Computed values

1. NiGe on a GaN(000-1) substrate: r2SCAN with HSE06 band edges (remark: this method failed its lab check) n-type barrier height 0.84 eV, p-type barrier height 2.31 eV
2. HfGe2 on an AlN(10-10) substrate: r2SCAN with HSE06 band edges (remark: this method failed its lab check) n-type barrier height 2.45 eV, p-type barrier height 3.16 eV
3. fcc Pt(111)/SnSe(100) [Pnma] contact: r2SCAN+rVV10 with HSE06 band edges (remark: this method failed a lab check: a barrier's change between two metals on one substrate) n-type barrier height 0.34 eV, p-type barrier height 0.65 eV
4. Ta3Sb on a 3C-SiC(110) substrate: r2SCAN with HSE06 band edges (remark: this method failed its lab check) n-type barrier height 0.36 eV, p-type barrier height 1.87 eV